DFT-PBEsol run on Bi₃Se₄ (space group R3̄m, No. 166), at the r2SCAN equilibrium geometry (remark: without dispersion, so weakly bound layers or chains may lie too far apart) finished: ballistic conductance per unit area across the (0001) plane = 0.111 ×10¹⁵ S/m², ballistic conductance per unit area across the (101̄0) plane = 0.264 ×10¹⁵ S/m², ballistic conductance per unit area across the (112̄0) plane = 0.275 ×10¹⁵ S/m², ballistic conductance per unit area across the (101̄1) plane = 0.262 ×10¹⁵ S/m²